Fr3Rb2Br5 [C2/m] | r2SCAN+rVV10 shifted to the HSE06 gap | refractive index n (λ → ∞): 1.64 | high-frequency dielectric constant ε∞: 2.69 | refractive index at 589 nm: 1.66 | optical anisotropy Δn in the long-wavelength limit: 0.002 | Δn(589 nm): 0.002 | Abbe no.: 37
Bi2Mg4RbSb [P4/mmm] | r2SCAN+rVV10 shifted to the HSE06 gap | refractive index n (λ → ∞): 3.10 | high-frequency dielectric constant ε∞: 9.59 | refractive index at 589 nm: 3.80 | optical anisotropy Δn in the long-wavelength limit: 0.068 | Δn(589 nm): 0.237 | direct absorption edge (α = 1 μm⁻¹): 1.44 eV
C11H18Cl2N4OZn [P-1] | r2SCAN+rVV10 shifted to the HSE06 gap | refractive index n (λ → ∞): 1.69 | high-frequency dielectric constant ε∞: 2.84 | refractive index at 589 nm: 1.71 | optical anisotropy Δn in the long-wavelength limit: 0.151 | Δn(589 nm): 0.165 | Abbe no.: 39
ClFr [Fm-3m] | r2SCAN+rVV10 shifted to the HSE06 gap | refractive index n (λ → ∞): 1.61 | high-frequency dielectric constant ε∞: 2.61 | refractive index at 589 nm: 1.63 | Abbe no.: 47 | direct absorption edge (α = 1 μm⁻¹): 5.77 eV | calculated onset energy in excess of the band gap Eg: 0.25 eV